| Formula | Space group | System | Functional | Remark | ⁹¹Zr dipolar hyperfine term T (A∥ = a_iso + 2T) [MHz] |
|---|---|---|---|---|---|
| monoclinic ZrO2 | P21/c | La on Zr's site next to Nb on Zr's site, charge +1, spin 1/2, about C1 symmetry, nucleus: Zr with 7 O at 2.03 to 2.51 Å, 2.51 Å from the atom with the most spin | DD-PBE0 on HSE06 geometries | a lower, rearranged state exists; the isotropic part lacks core polarization | 0.78 |